[r2SCAN] Sn impurity at the hcp Ru (20-21)[1-210] symmetric tilt GB, replacing Ru, 1.39 solute atoms per nm²: minimum Sn–Ru separation = 2.74 angstrom, Bader partial charge on the Sn solute = 0.59 e, grain boundary expansion relative to the clean boundary, measured along the boundary normal = 0.05 angstrom